DFT results

sX-LDA gives hexagonal silver cyanide (P6mm) a calculated smallest direct gap of 4.239 eV, a hole mass (harmonic mean over directions) of 1.178 m_e, an elastic constant C11 of 20.66 GPa, an elastic constant C12 of 11.69 GPa, an elastic constant C13 of 1.67 GPa and an elastic constant C33 of 465.6 GPa. DFT (PBEsol) gives tetragonal KMnSe2 (I-4m2) a volume of 25 Å³ per atom. DFT-LDA gives rhombohedral TlS3Cl (R3m) a mean electron effective mass of 3.61 electron masses. HSE06 hybrid DFT predicts that Rb3KS2 (P-4m2) has a formation energy of -1.1 eV per atom. DFT (PBEsol) gives tetragonal Sn4Se5 (I4/m) a lowest optical phonon at the zone centre (negative if imaginary) of 37.21 cm⁻¹. PET-MAD-S 1.6 (machine-learned potential) predicts that trigonal Ti6N (P-31m) (remark: without LO-TO splitting) has a highest zone-center phonon frequency of 537 cm⁻¹. AM05 gives rhombohedral tin nitride (R-3m) (remark: doubtful: the gap is so narrow that the bands may be crossed or inverted) a calculated band gap of 0.0 eV. Experimentally, Sn3N4 (γ, spinel, Fd-3m) has a band gap of 1.55 eV. RPA@r2SCAN gives hexagonal HfIrGe (P-6m2) a formation energy of -0.8 eV per atom.